{"formula": "MoMn3B4", "sg": "Pmm2", "xc": "r2SCAN", "volume per atom [Å3/atom]": 9}
{"formula": "ZrCuSiAs-type LaZnAsO (102) surface", "xc": "r2SCAN", "surface energy per unit area [J m⁻²]": 0.7}
{"formula": "intermetallic TiMo4", "sg": "I4/m, tetragonal", "case": "spin-orbit: if heavy", "xc": "r2SCAN", "lowest principal value of ρe-ph at room temperature from r2SCAN with any correction for spin-orbit interaction [uOhm cm]": 6.89, "resistivity anisotropy ρ_max/ρ_min (r2SCAN, with any spin-orbit correction)": 1.18, "phonon-limited resistivity at 77 K from the Ziman formula (r2SCAN, including any spin-orbit correction) [uOhm cm]": 0.79, "relative increase in electron-phonon resistivity with temperature at room temperature in r²SCAN (spin-orbit correction included, if any) [% per K]": 0.387, "τ_Drude (300 K, r2SCAN, SOC-corrected where applicable) [fs]": 15.7, "r²SCAN intraband plasma frequency with spin-orbit coupling correction, if any [eV]": 6.38}
{"formula": "Mg2TeS", "sg": "R3m, rhombohedral", "xc": "a fit to the RPA's screening (on r2SCAN's bands)", "inverse screening length [Å⁻¹]": 1.13}